Crystal; System; Theory; Remark; Result
Si0.5Ge0.5(100) with 1.6 O atoms per nm² adsorbed onto its 2×1 phase of doubly H-occupied dimers (one H on each atom); 1.23 nm^2 surface supercell; r2SCAN+rVV10; "a rebuilt layer, which a real surface needn't reach; one random arrangement of the alloy"; "mean Bader charge (added O bonded to 2 Si) -1.70 e; mean O-Si bond length (added O bonded to 2 Si) 1.631 Å"
initially clean w-ZnO(10-10) with 1.5 × 10¹⁴ adsorbed H atoms/cm²; 1.34 nm^2 surface supercell; r2SCAN+rVV10; -; "mean Bader charge (added H bonded to 1 O) 0.58 e; mean H-O bond length (added H bonded to 1 O) 0.965 Å"
initially bare amorphous Al2O3, after adsorbing 5.4 HCl per nm²; 1.11 nm² cell; r2SCAN+rVV10; "a rebuilt layer, which a real surface needn't reach; one patch of a glass that a learned potential made"; "mean Bader charge (added H bonded to 1 O) 0.62 e; mean H-O bond length (added H bonded to 1 O) 0.976 Å"
reconstructed fluorinated β-Ga2O3(010) with terminal and bridging F after adsorption of 4.4 HF/nm²; 1.37 nm^2 surface supercell; r2SCAN+rVV10; a rebuilt layer, which a real surface needn't reach; "mean Bader charge (added H bonded to 1 O) 0.66 e; mean H-O bond length (added H bonded to 1 O) 0.995 Å"